DFT results

Calculations on Te in Pm-3m with r2SCAN+rVV10 yield an electronic DOS in a window of about ±0.2 eV centered on the Fermi energy of 0.555 states/eV per atom and a mean carrier speed at the Fermi energy of 15.83 10⁵ m/s.
With r2SCAN meta-GGA, we obtain for hexagonal NiPd in P-6m2 a formation enthalpy of 0.10 eV/atom.
With SevenNet-l3i5 (machine-learned potential), we obtain for WMoN2 in P-3m1 (+2.4% biaxial strain in the (0001) plane) a cell volume per atom of 10.6 Å3/atom.
Calculations on TaZr2N3 in I4/mmm (+4.5% uniaxial strain along [100]) with DFT (PBEsol) yield a computed band gap of 0.00 eV.
Calculations on HfTiSe4 in Cmmm with DFT (PBEsol) yield a cell volume per atom of 23.6 Å3/atom.
With PET-OMat-S (machine-learned potential), we obtain for tetragonal TaNiGa2 in I4/mmm (remark: doubtful: it relaxed to a cell whose proportions differ from the given one's by over 8%) a formation enthalpy of 0.02 eV/atom.
Calculations on trigonal magnesium germanium nitride in P3m1 with MACE-MPA-0+D3(BJ) (machine-learned potential) yield a shear modulus (VRH average) of 67.04 GPa, a VRH Young's modulus of 172.7 GPa, a C11 of 233.1 GPa, a C12 of 89.80 GPa, a C13 of 74.46 GPa and a C33 of 281.9 GPa.
Calculations on SrAgOF in P4/nmm with DFT (PBE) (remark: doubtful) yield a harmonic mean of the directional hole effective masses of 1.323 m₀.
With DFT (PBE), we obtain for trigonal TaWN2 in P3m1 a formation enthalpy of -0.54 eV/atom.
With MACE-MPA-0 (machine-learned potential), we obtain for orthorhombic Fe2Pt3Ni3 in Cmmm a K0 of 216 GPa.
Calculations on rhombohedral Pb4MgSe3Te2 in R3m with GFN1-xTB (tight binding) (remark: without LO-TO splitting) yield a highest phonon wavenumber at q = 0 (without LO–TO splitting) of 200 cm⁻¹.
Calculations on hexagonal ordered W0.75Mo0.25S2 in P-6m2 with rev-vdW-DF2 yield a harmonic mean of the directional hole effective masses of 0.734 m₀.